First-principles data

Crystal & Space group & System & Functional & Remark & E_surf [J/m2] \\
\hline
CaRh₂Ge₂ & I4/mmm, No. 139 & (001) face & DFT (LDA) & - & 1.18 \\
Co₅SiB₂ & I4/mcm, No. 140 & (103) face & DFT (r2SCAN) & - & 2.48 \\
Nb₃Fe₃N & Fd3̄m, No. 227 & (111) face, spin-unpolarized & DFT (r2SCAN) & - & 2.67 \\
Zn₂SiSe₄ & I4̄, No. 82 & (103) face & DFT (r2SCAN) & may be polar & 0.54 \\
La₃ZnO & Cmcm, No. 63 & (001) face & r²SCAN+rVV10 & - & 1.09 \\
K₂NaCl₃ & P3̄m1, No. 164 & (101̄1) face & DFT (r2SCAN) & - & 0.26 \\
Cu₆Ge & R3̄m, No. 166 & (112̄3) face & DFT (r2SCAN) & - & 1.48 \\
YVB₄ & Pbam, No. 55 & (010) face & DFT (r2SCAN) & - & 2.80 \\